Simulation summary

Compound	Space group	Functional	Atomic volume [Å³/atom]
RbAgH3	I4/mmm	r²SCAN	16
ZrTaAlC	Cm, no. 8	r2SCAN+SOC	16